[GGA-PBEsol] PbSe₂ (#140): formation enthalpy = -0.32 eV atom⁻¹
[r2SCAN meta-GGA] SrMgSi (#131): formation enthalpy = -0.13 eV atom⁻¹
[r2SCAN meta-GGA] Ba₂SrCaSe₄ (#65): formation enthalpy = -2.30 eV atom⁻¹
[DFT-LDA] CsCaLaCl6 (P312) (remark: doubtful: it relaxed to a cell whose proportions differ from the given one's by over 8%): formation enthalpy = -2.51 eV atom⁻¹
[r²SCAN+D3(BJ)] Zn₈SnGe₃O₁₆ (#8): formation enthalpy = -1.70 eV atom⁻¹
[GGA-PBEsol] Al₂CTe (#122): formation enthalpy = -0.15 eV atom⁻¹
[DFT-LDA] YSn₃As₄ (#221): formation enthalpy = -0.40 eV atom⁻¹
[LAK] Mg₄Pt₂SnGe (#187) (remark: doubtful: it includes the strain energy of another functional's geometry): formation enthalpy = -0.54 eV atom⁻¹
[DFT-LDA] WS (#187): formation enthalpy = -0.14 eV atom⁻¹
[r²SCAN+D3(BJ)] Ga4Al4TeSe7 (P3m1): formation enthalpy = -0.71 eV atom⁻¹
[GGA-PBEsol] ScIn₂N₃ (#44): formation enthalpy = -0.58 eV atom⁻¹
[HSE06+D3(BJ)] ordered W₀.₅Mo₀.₅S₂ (#187): formation enthalpy = -1.05 eV atom⁻¹
[r²SCAN+rVV10] MgGa₂S₂Te₂ (#5): formation enthalpy = -0.83 eV atom⁻¹
[PET-MAD-S 1.6+D3(BJ) (machine-learned potential)] AgZnCl₃ (#36): formation enthalpy = -1.10 eV atom⁻¹
[SevenNet-l3i5 (machine-learned potential)] Sr₄MgCdP₂As₂ (#6): formation enthalpy = -0.94 eV atom⁻¹
[optB88-vdW] RbK₂H₂F (#139): formation enthalpy = -1.19 eV atom⁻¹
[SevenNet-l3i5 (machine-learned potential)] Cu2GaAl2 (P-3m1): formation enthalpy = -0.15 eV atom⁻¹
[rev-vdW-DF2] MgCd5Pt4Au2 (I4/mmm) (remark: doubtful: it includes the strain energy of another functional's geometry): formation enthalpy = -0.35 eV atom⁻¹
[rSCAN] Sn2Ge4SiC (Fmm2) (remark: doubtful: it includes the strain energy of another functional's geometry): formation enthalpy = 0.32 eV atom⁻¹
[DFT-LDA] Pb₃SeTe₂ (#71) (remark: doubtful: it includes the strain energy of another functional's geometry): formation enthalpy = -0.37 eV atom⁻¹
[r2SCAN meta-GGA] Cu₂ZnIn₂Se₅ (#8): formation enthalpy = -0.60 eV atom⁻¹
[GGA-PBEsol] LiNi₄Sb (#216): formation enthalpy = -0.11 eV atom⁻¹
[GGA-PBEsol] AgZnInSe₃ (#8): formation enthalpy = -0.45 eV atom⁻¹
[GGA-PBEsol] Hg₆S₅Se (#156): formation enthalpy = -0.20 eV atom⁻¹
[GGA-PBEsol] Ni9Fe2Sn (Immm): formation enthalpy = -0.09 eV atom⁻¹
[HSE06 hybrid DFT] Ba₂TiMnO₆ (#225) (remark: not the ground state): formation enthalpy = -2.70 eV atom⁻¹
[r2SCAN meta-GGA] Y₂PtAl₃ (#166): formation enthalpy = -0.88 eV atom⁻¹
[DFT-LDA] Zr₂HfN₃ (#71) (remark: doubtful: it includes the strain energy of another functional's geometry): formation enthalpy = -2.19 eV atom⁻¹
[HSE06 hybrid DFT] NiAgSn8 (C222): formation enthalpy = 0.02 eV atom⁻¹
[PET-MAD-S 1.6 (machine-learned potential)] In4As3Sb (Pmm2): formation enthalpy = -0.33 eV atom⁻¹
[PET-MAD-S 1.6 (machine-learned potential)] NaIr₂ (#227): formation enthalpy = 0.16 eV atom⁻¹
[HSE06 hybrid DFT] Rh₂Ga₂Sn (#164): formation enthalpy = -0.63 eV atom⁻¹